DFT results

Formula; Symmetry; System; expt.; Theory; Remark; Result
TaPd; P4/nmm; -; -; optB88-vdW; -; lowest zone-centre optic mode frequency (negative when imaginary) 124.1 cm^-1
Sc2ZnAl3; R-3m; (0001)-plane biaxial strain: +1.5%; -; LDA; without LO-TO splitting; top zone-centre optical mode 438 cm^-1
AlB2P2Sb; P3m1; -; -; PBEsol; -; bulk modulus B 107 GPa
Ir2SnGeSe8; P-1; -; -; LAK; doubtful: it includes the strain energy of another functional's geometry; ΔE_mix vs. C2/m IrSnSe4 and C2/m IrGeSe4 5.543 meV atom⁻¹
CsSiH2; C2; -; -; PBEsol; doubtful; electron effective mass m* 0.51 m₀
SrZnAg; P-6m2; -; -; LDA; -; theoretical band-gap energy 0.00 eV
Nb2VAu9; P-3m1; -; -; HSE06; -; "DOS near EF (about ±0.4 eV) 0.474 states/eV per atom; spin polarization ratio near the Fermi energy 6.48 %; largest local spin magnetic moment μ_spin 2.768 μ_B"
CsRbSr2As2; P4mm; -; -; PBEsol; -; electron effective mass m* 0.22 m₀
TaNb5; C2/m; -; -; PBEsol; without LO-TO splitting; top zone-centre optical mode 199 cm^-1
Ra2LaMoO6; Fm-3m; -; -; r²SCAN; -; average volume per atom 16.4 Å^3/atom
CsRb2InBr2Cl2; P2/m; -; -; r²SCAN; -; average volume per atom 39.8 Å^3/atom
ordered Ge0.125Si0.875; Pmm2; -; -; r²SCAN; -; bulk modulus B 94 GPa
Zr3NbSi2C2; P3m1; -; -; r²SCAN; -; "density 5.955 g/cm3; average nearest-neighbor distance 2.402 Å; lattice constant a 3.290 Å; cell length c 13.29 Å; ⟨d⟩ from the Si site to its 12 NNs 3.042 Å"
Eu6STe5; C2/m; -; -; r²SCAN; -; magnetic moment per atom 3.50 Bohr magnetons per atom
Mg3HgS3Te; Pmm2; -; -; PET-MAD-S 1.6 (machine-learned potential); -; average volume per atom 25.8 Å^3/atom
PtS2; P63mc; (0001)-plane biaxial strain: -0.8%; unstrained PtS2 (P-3m1): band gap = 0.95 eV; r²SCANh; -; theoretical band-gap energy 1.60 eV
Ba4Bi2O; I4mm; -; -; optB88-vdW; -; average volume per atom 39.0 Å^3/atom
LiBiTe2; R-3m; -; -; PET-OMAD-S (machine-learned potential); -; "C44 19.20 GPa; polycrystalline Poisson's ratio ν (Hill average) 0.263; vL (polycrystal) 2.794 km/s; transverse sound velocity vt of the polycrystalline aggregate 1.584 km/s; Debye temperature derived from elastic moduli 171.8 K"
Zr4InB2S; P-6m2; -; -; mBEEF; -; DOS near EF (about ±0.2 eV) 0.437 states/eV per atom
LiHgBr3; C2/m; (001)-plane biaxial strain: -1%; -; HSE06+D3(BJ); -; "theoretical smallest valence-to-conduction band gap at the same k-point 3.031 eV; energy relative to the unstrained structure 0.524 meV atom⁻¹; average in-plane normal stress (+ tensile, − compressive) -0.308 GPa"
In4NPAs2; Amm2; -; -; r²SCAN; without LO-TO splitting; top zone-centre optical mode 440 cm^-1
Cd4ZnSeTe4; I-4m2; -; -; PBEsol; -; "C13 38.43 GPa; C33 57.77 GPa; C44 21.42 GPa; polycrystalline Poisson's ratio ν (Hill average) 0.343; vL (polycrystal) 3.368 km/s; transverse sound velocity vt of the polycrystalline aggregate 1.646 km/s"
Cd5ZnSSe5; R3; (0001)-plane biaxial strain: +1%; -; HSE12s; -; lowest zone-centre optic mode frequency (negative when imaginary) 41.37 cm^-1
Ge; Cmcm; -; -; r²SCAN; -; theoretical band-gap energy 0.42 eV